Simulation summary

| Compound | Space group | Case | Method | Remark | Result |
|---|---|---|---|---|---|
| V$_{2}$CdBr$_{6}$ | - | Ti substituting for vanadium in a sheet, 1 in 10 | r²SCAN+D3(BJ) | - | net μ$_{spin}$ per cell 29 μB; maximum atom-resolved spin moment 2.714 μB |
| Bi5SbS3Te6 | - | neutral Bi-on-S antisite (site 2 of 3) in a sheet, 30-atom cell | r²SCAN+D3(BJ)-ATM | doubtful: the moment doesn't fit the electron count, so bands are partly filled on this k-mesh | net μ$_{spin}$ per cell 0.611 μB; maximum atom-resolved spin moment 0.105 μB |
| NbZn$_{7}$Se$_{8}$ | P$\bar{4}$m2 | far pair | r²SCAN | doubtful | net μ$_{spin}$ per cell 5.926 μB; maximum atom-resolved spin moment 1.842 μB; E$_{int}$ of the pair (< 0 for attraction) -0.236 eV |
| CsRbCa$_{2}$Bi$_{2}$ | P4mm | neutral Cs monovacancy, 24-atom cell | GGA-PBEsol | doubtful | net μ$_{spin}$ per cell 0.474 μB; maximum atom-resolved spin moment 0.055 μB |
| Ag2HgO4 | I41/a | neutral Ag vacancy, 28-atom cell | r²SCAN | - | net μ$_{spin}$ per cell 3 μB; maximum atom-resolved spin moment 0.536 μB |
| MgGa2SnO6 | R3 | neutral Mg vacancy, 40-atom cell | GGA-PBEsol | - | net μ$_{spin}$ per cell 2 μB; maximum atom-resolved spin moment 0.284 μB |
| Ac$_{2}$SiBr$_{2}$ | - | neutral Si-on-Br antisite defect in a sheet, 35-atom cell | HSE | doubtful | net μ$_{spin}$ per cell 1 μB |
| ordered GaTe$_{0.25}$Se$_{0.75}$ | P6$_{3}$mc | Ge substituting for Ga (site 1 of 4), 4.17% Ge | optB88-vdW | doubtful | net μ$_{spin}$ per cell 0.238 μB; maximum atom-resolved spin moment 0.045 μB |